crystal	theory	height of Hf relative to the top atomic plane of the clean surface [Å]	Hf off-centering distance [Å]	closest hafnium–nickel contact distance [Å]	Bader net atomic charge Q(Hf) [e]	change in the slab's total magnetization [μ_B]	largest host-lattice atomic displacement u_max [Å]
ferromagnetic Ni(111) with one Ni atom at a depth of 2.0 Å replaced by Hf	rev-vdW-DF2	-1.84	0.16	2.51	1.40	-4.1	0.23